Calculated properties

1. gaseous NbF5(py)⁺, doublet, cation of: pentafluoro(pyridine)niobium: ωB97X-D3(BJ) largest F–Nb–N bond angle 180 degrees